DFT results

Crystal & Symmetry & System & Theory & Adsorption energy of NH3 by HSE06+D4 [eV] \\
\hline
CuGa2AsS2 & I-4m2 & (100) surface & the study of adsorption in HSE06+D4 (starting from r²SCAN's structures) & -1.77 \\